Calculated properties

## amorphous phase of InGaZnO4 (3 K/ps quench), O atom (bonded to 1 In and 2 Ga; 3.20 Å from the defect) at an O vacancy (charge +2; the missing O was bonded to 3 In; nearest metals In at 1.9 Å, In at 2.3 Å, In at 2.3 Å, Ga at 3.0 Å and Ga at 3.5 Å)
LAK on r2SCAN geometries results
remark: such values missed their lab check; a learned potential made the glass
¹⁷O quadrupole coupling C_Q (eQV_zz/h): 4.72 MHz